Simulation summary

According to PBEsol, a neutral copper interstitial (Cu$_\text{i}$) in chalcopyrite AlCuSe$_{2}$ (vs. pure elements, 32 atoms/cell) has a formation energy of 2.2 eV. According to r2SCAN, a substitutional gallium impurity at the silicon site (GaSi) (next to 4 C) in C$_{3}$GeSi$_{4}$ [Pm] (1/16 substitution) has a substitution energy of -0.9 eV. According to PBE, Al$_{5}$As$_{5}$InP [Cm] has a bulk modulus of 66 GPa. According to PET-OMat-S (machine-learned potential), an atomically thin sheet of ordered W$_{0.5}$Mo$_{0.5}$Te$_{2}$ [Pmn2$_{1}$] (1L nanosheet) (remark: doubtful: it includes the strain energy of another functional's geometry) has a formation energy of -0.2 eV per atom.